Simulation summary

NaLaSb2 (P63/mmc) was studied in r²SCAN+rVV10, where its D_calc equals 5.14 g/cm^3, its cohesive energy per atom equals 3.59 eV atom⁻¹ and its D(EF) equals 0.119 per eV per atom.
Within r²SCAN, CsRb3(CN2)2 (P-3m1) is found to have a D_calc of 3.27 g/cm^3, a decomposition energy (negative if stable) of 50 meV per atom and a cohesive energy per atom of 4.24 eV atom⁻¹.
Within r²SCAN, AuCd4 (P-3m1) is found to have a D_calc of 10.36 g/cm^3, a decomposition energy (negative if stable) of 102 meV per atom, a cohesive energy per atom of 1.57 eV atom⁻¹ and a D(EF) of 0.27 per eV per atom.
Experimentally, Ba4OCl6 (P63mc) has a density of 3.98 g/cm³ (single crystal, directly measured density, direct density measurement). hexagonal barium oxychloride (P63mc) was studied in r²SCAN+rVV10, where its D_calc equals 4.01 g/cm^3, its decomposition energy (negative if stable) equals -40 meV per atom and its cohesive energy per atom equals 4.84 eV atom⁻¹.
Within r²SCAN+rVV10, orthorhombic V2MoO6F4 (Cmc21) is found to have a D_calc of 3.70 g/cm^3, a decomposition energy (negative if stable) of 48 meV per atom and a cohesive energy per atom of 5.35 eV atom⁻¹.
buetschliite-type K2Mn(SeO3)2 was studied in r²SCAN+U, where its D_calc equals 3.78 g/cm^3.
tetragonal TlHg2AuO4 (I4/m) was studied in rev-vdW-DF2, where its D_calc equals 9.71 g/cm^3 and its decomposition energy (negative if stable) equals 119 meV per atom.
Experimentally, SrI2 (Pbca) has a density of 4.55 g/cm³ and a cohesive energy of 225.5 kcal/mol, or 3.26 eV per atom (experimental atomization energy per formula unit). orthorhombic strontium iodide (Pnma) was studied in r²SCAN, where its D_calc equals 4.31 g/cm^3 and its cohesive energy per atom equals 3.39 eV atom⁻¹.
Within r²SCAN+rVV10, Mg2HgZn2Se5 (I-4m2) is found to have a D_calc of 5.13 g/cm^3, a decomposition energy (negative if stable) of 29 meV per atom and a cohesive energy per atom of 3.07 eV atom⁻¹.
hexagonal LaCd2 (P6/mmm) was studied in r²SCAN, where its D_calc equals 7.48 g/cm^3, its decomposition energy (negative if stable) equals -53 meV per atom, its cohesive energy per atom equals 2.44 eV atom⁻¹ and its D(EF) equals 0.77 per eV per atom.
β-chromium phosphate (Cmcm) was studied in r²SCAN, where its D_calc equals 3.95 g/cm^3 and its cohesive energy per atom equals 5.46 eV atom⁻¹.
monoclinic Fe3V2O8 (C2/m) was studied in r²SCAN+U, where its D_calc equals 4.65 g/cm^3, its decomposition energy (negative if stable) equals 84 meV per atom and its D(EF) equals 0.07 per eV per atom.
Within r²SCAN, tetragonal KNaWO2F4 (P4/nmm) is found to have a D_calc of 3.98 g/cm^3 and a cohesive energy per atom of 4.83 eV atom⁻¹.
Within r²SCAN+rVV10, tetragonal BaPdSi2O6 (I4/mmm) is found to have a D_calc of 4.67 g/cm^3 and a cohesive energy per atom of 6.01 eV atom⁻¹.
Within r²SCAN, Gd2UO4Se (R-3m) is found to have a D_calc of 8.83 g/cm^3, a decomposition energy (negative if stable) of 5 meV per atom and a cohesive energy per atom of 6.88 eV atom⁻¹.
monoclinic NiNbO4 (C2/m) was studied in r²SCAN+U, where its D_calc equals 4.90 g/cm^3 and its D(EF) equals 0.216 per eV per atom.